Simulation summary

DFT (PBE) predicts that ordered Al0.25In0.75N (Pm-3m, No. 221) has a volume of 12.1 Å3/atom.
DFT (PBEsol) gives Pb3SnSSe2Te (Pmmm, No. 47) (remark: doubtful: the k-points may have missed a band edge, or a crossing of bands) a computed HOMO-LUMO energy gap ΔEHL of 0.037 eV.
r2SCAN meta-GGA gives a Sn substitutional on Si (next to 3 Ni and 6 Pd) in NiPdSi (P31m, No. 157) (on 1 of 9 sublattice sites) a substitutional energy of 1.11 eV.
DFT (PBEsol) predicts that Nb2TaC3 (010) (Immm, No. 71) (film 6.7 angstroms in thickness) has a surface energy γ of 1.76 J m⁻².